Calculated properties

Calculations on the Sb$_{Zn}$ defect (site 2 of 2) in α-zinc silicate (1-in-12 replacement) with DFT (PBEsol) (remark: doubtful: differences from other cells or methods may come from unequal k-meshes, smearings or other settings) yield a maximum atom-resolved spin moment of 0.149 μB. Calculations on the V$_{Zn}^{0}$ defect (site 3 of 4) in Mg$_3$Zn$_4$S$_2$Se$_5$ (space group R3m, No. 160) (42 atoms per supercell) with DFT (LDA) yield a maximum atom-resolved spin moment of 0.000 μB. Calculations on VP2O7 (space group P21) with AM05 yield a maximum atom-resolved spin moment of 0.986 μB. With rev-vdW-DF2+U, we obtain for a 2D sheet of MnPtSe$_4$ (space group C2/m, No. 12) (1L nanosheet) (remark: not the ground state) a maximum atom-resolved spin moment of 3.846 μB.